{"compound": "TaCoGe", "space_group": "No. 216", "method": "r²SCAN", "static dielectric constant κ": 28}
{"compound": "orthorhombic Sb2Se3", "space_group": "No. 62", "experimental value": "static permittivity 110 (approximate, at 10 GHz)", "method": "r2SCAN and r2SCAN+rVV10", "static dielectric constant κ": 16}
{"compound": "CuPt-ordered Ga2AsP", "space_group": "No. 160", "method": "r²SCAN", "static dielectric constant κ": 12}
{"compound": "BiVO4", "space_group": "No. 5", "experimental value": "BiVO4 (C2/c): static permittivity 68 (ceramic, microwave frequency)", "method": "r²SCAN", "static dielectric constant κ": 17}
{"compound": "K2CaZr(C2O4)4·8H2O", "space_group": "No. 82", "method": "r2SCAN and r2SCAN+rVV10", "static dielectric constant κ": 5}
{"compound": "HfSnS3", "space_group": "Pnma", "method": "r2SCAN and r2SCAN+rVV10", "static dielectric constant κ": 21}
{"compound": "ScIn2AlO6", "space_group": "No. 146", "method": "r²SCAN", "static dielectric constant κ": 14}
{"compound": "wurtzite-stannite Li2CdGeS4", "method": "r²SCAN", "static dielectric constant κ": 7}
{"compound": "NaBaIrH6", "space_group": "F-43m", "method": "r²SCAN", "static dielectric constant κ": 9}
{"compound": "beta-K2SO4-type Cs2SeO4", "method": "r²SCAN", "static dielectric constant κ": 7}
{"compound": "LiFeMoO4Cl", "space_group": "No. 11", "method": "r2SCAN+U and HSE06", "static dielectric constant κ": 9}
{"compound": "Dy2O2(SO4)", "space_group": "C2/c", "method": "r²SCAN", "static dielectric constant κ": 13}
{"compound": "SbAs3Se6", "space_group": "No. 11", "method": "r2SCAN and r2SCAN+rVV10", "static dielectric constant κ": 70}
{"compound": "Cu2CoO3", "space_group": "No. 59", "method": "r2SCAN+U and HSE06", "static dielectric constant κ": 11}
{"compound": "Ca2Ti7O16", "space_group": "R-3", "method": "r²SCAN", "static dielectric constant κ": 63}
{"compound": "ZnGeN2", "space_group": "No. 122", "method": "r²SCAN", "static dielectric constant κ": 10}